{"compound": "lutetium tantalum sulfide (LuTaS4)", "space_group": "P2/c", "method": "GGA-PBEsol", "V/N [Å³ per atom]": 20.5}